Calculated properties

4H-silicon carbide, Ni dopant on a Si site (Ni_Si), 4H polytype, charge -2, spin 1, on the hexagonal site of Si, about C3v symmetry, nucleus: C with 4 Si at 1.87 to 1.91 Å, 4.74 Å from the atom with the most spin, mean of 3 alike
functional: DD-PBE0 on HSE06 geometries
isotropic HFCC for ¹³C: 0.75 MHz
dipolar ¹³C hyperfine coupling constant T (A∥ = a_iso + 2T): 0.27 MHz
spin-up minus spin-down electron count in the atom's Voronoi cell: 0.002 electrons